formula & space group & case & theory & remark & substitution energy E_sub [eV] \\
\hline
tetragonal In₂Ca₄O & No. 141 & calcium-site strontium (SrCa) (13-fold site), 1 in 16 & HSE06 hybrid DFT & - & 0.33 \\
tetragonal SnCs₂Br₂Cl₄ & No. 139 & bromine-site tellurium (TeBr), 1 in 8 & PET-OMat-S (machine-learned potential) & - & 2.54 \\
orthorhombic PdLaMg₂ & No. 63 & magnesium-site lead (PbMg), 1 in 12 & DFT (PBEsol) & - & -0.47 \\
tetragonal Cu₂MgGeTe₄ & No. 121 & copper-site lead (PbCu), 1 in 10 & TM & doubtful: it includes the strain energy of another functional's geometry & 0.86 \\
cubic Ni₄RhNb & No. 216 & rhodium-site palladium (PdRh), 1 in 4 & r2SCAN meta-GGA & - & -0.14 \\
orthorhombic SiSe₂ & - & silicon-site manganese (MnSi), 1 in 12 & BEEF-vdW & doubtful: it relaxed to a cell whose proportions differ from the given one's by over 8% & 0.76 \\
monoclinic FeSc₃Si₃ & No. 12 & scandium-site tantalum (TaSc) (10-fold site), 1 in 18 & MACE-MPA-0 (machine-learned potential) & - & 0.74 \\
trigonal Zn₂HgSeTe₂ & No. 156 & selenium-site arsenic (AsSe) (next to 4 Zn), 1 in 6 & PET-OMat-S+D3(BJ) (machine-learned potential) & - & 1.43 \\
SnGe & R-3m & Al substituting for Sn (next to 4 Ge), 1 in 16 & r2SCAN meta-GGA & - & -0.25 \\
orthorhombic Ir₂FeCr & No. 25 & chromium-site tungsten (WCr), 1 in 8 & rev-vdW-DF2 & doubtful: it includes the strain energy of another functional's geometry & 1.66 \\
Ni5Sn & R32 & Co substituting for Ni (next to 9 Ni and 3 Sn), 1 in 20 & r2SCAN meta-GGA & doubtful: it includes the strain energy of another functional's geometry & 0.36 \\
rhombohedral Zn₂IrSr & No. 160 & iridium-site manganese (MnIr), 1 in 8 & HSE06 hybrid DFT & - & 1.22 \\
hexagonal CoIr₃ & No. 187 & cobalt-site ruthenium (RuCo), 1 in 9 & DFT (PBEsol) & - & 0.05 \\
B2 MnNi & - & manganese-site silver (AgMn), 1 in 16 & r2SCAN+rVV10 & - & 1.15 \\
cubic Ir₃Nb & No. 221 & iridium-site zinc (ZnIr), 1 in 24 & MACE-MPA-0 (machine-learned potential) & - & 1.11 \\
rhombohedral Nb₅TaC₃ & No. 146 & tantalum-site molybdenum (MoTa), 1 in 4 & r2SCAN+SOC & doubtful: it includes the strain energy of another functional's geometry & 0.90 \\
YbPdCu4 & F-43m & Ca substituting for Yb, 1 in 4 & SOGGA11 & - & 0.58 \\
scheelite-type VScO₄ & No. 88 & scandium-site niobium (Nb_Sc), 1 in 8 & HSE06 hybrid DFT & - & 2.00 \\
Y4SiPTe2 & P2/m & Sn substituting for Si, 1 in 4 & DFT (PBEsol) & - & 0.43 \\
Li4BaAs2 & R-3m & Si substituting for As, 1 in 14 & SevenNet-l3i5 (machine-learned potential) & - & 2.36 \\
CrPd3Au2 & P2/m & Ti substituting for Cr, 1 in 4 & r2SCAN meta-GGA & doubtful: it includes the strain energy of another functional's geometry & -1.99 \\
moncheite (PtTe₂) & - & platinum-site aluminum (AlPt), 1 in 9 & DFT (PBEsol) & doubtful: it relaxed to a cell whose proportions differ from the given one's by over 8% & 0.33 \\
rhombohedral SnCuAu₂ & No. 160 & gold-site palladium (PdAu) (10-fold site), 1 in 16 & r2SCAN meta-GGA & - & -0.55 \\
monoclinic Al₅InSb₆ & No. 6 & antimony-site selenium (SeSb) (site 6 of 6), 1 in 12 & DFT (PBEsol) & - & -0.03 \\